Calculated properties

mBJ predicts that GeC₃O₈ (space group C2, #5) has a calculated band gap Eg of 6.6 eV.
DFT (PBE) predicts that Pb₈Cd₂S₅Te₅ (space group Cm, #8) (ε_[100] = -2%, uniaxial) has a calculated band gap Eg of 0.7 eV.
In the lab, unstrained LiNbO3 (R3c) shows an optical gap of 3.78 eV (single crystal, indirect, non-reduced crystal, optical absorption). DFT (PBEsol) gives paraelectric LiNbO₃ (biaxially strained by -3% in the (0001) plane) a calculated band gap Eg of 2.6 eV.
HSE06@PBE gives GaAlN₂O₈ (space group C2, #5) (biaxially strained by -1.6% in the (001) plane) a calculated band gap Eg of 6.3 eV.